Compound	Symmetry	Case	Theory	Remark	Result
tetragonal HfO₄V	P4/nmm	-	SevenNet-0 (machine-learned potential)	-	minimum optical phonon frequency ω_min at the Γ point (imaginary modes negative) -161.6 cm⁻¹
rhombohedral Pb₂S₇Zn₅	R3m	-	PBEsol	doubtful: the gap is so narrow that the bands may be inverted	hole effective mass (harmonic mean over directions) 2.570 m0
rhombohedral N₆Sc₈Zr	R3̄	at 1.5 GPa	r2SCAN	-	atomic volume 14.1 A^3/atom
hexagonal Ga₂Pu	P6/mmm	+2.25% (112̄0) biaxial strain	r2SCAN	-	near-Fermi-level density of states (DOS, window half-width ≈ 0.2 eV) 1.020 states/eV per atom; Fermi velocity averaged over the Fermi surface 2.304 10⁵ m/s; near-EF spin polarization 49.01 %; maximum site-projected spin moment 5.337 μB; energy difference ΔE with respect to the unstrained lattice 7.500 meV atom⁻¹; mean biaxial stress (tension positive) 2.794 GPa